## RaCu2O4 in P4/mnc
r2SCAN+U results
V/N: 17 Å³ per atom

## Ti5Ge4 in Pnma
PBEsol results
net spin moment: 0.0 μB per atom

## Ac3O4 in P-3m1
PBEsol results
B0: 80 GPa

## Os2MnSi in Fm-3m
r2SCAN results
maximum local magnetic moment: 3.13 μB
volume magnetization μ0M: 0.00 T
magnitude of the spin polarization at the Fermi level: 0.00 %
min(E_non-FM) − EFM: -42 meV per magnetic atom